First-principles data

## Nb3Ti4 (R-3m, no. 166)
PET-OMAD-S (machine-learned potential) results
remark: doubtful: it relaxed to a cell whose proportions differ from the given one's by over 8%
elastic stiffness c44: 4.27 GPa
Poisson's ratio from the Hill-averaged bulk and shear moduli: 0.465
longitudinal sound speed in the polycrystalline material: 4.359 km s⁻¹
polycrystalline shear wave velocity: 1.119 km s⁻¹
Debye temperature derived from elastic moduli: 148.6 K

## PdTi5 (Cmmm, no. 65), +1% [100] uniaxial strain
MEAM (force field) results
axial stress under uniaxial loading (tensile positive): 0.841 GPa